Computed values

Formula & Method & Remark & Electron thermal conductivity k$_{e}$ at 300 K (WF law) [W/(m K)] & Mean sound velocity (Debye average) [km s⁻¹] & max. P-wave velocity V$_{P}$ over all directions [km s⁻¹] & Speed of the slowest acoustic mode in its slowest direction [km s⁻¹] & Polycrystalline acoustic impedance [MRayl] & Minimum lattice thermal conductivity at 300 K (Cahill model) [W/(m K)] \\
\hline
AlB2-type ZrB$_{2}$ & r²SCAN & metallic, and in good metals electrons carry most of the heat & 140 & 6.84 & 9.86 & 5.59 & 58.3 & 1.67 \\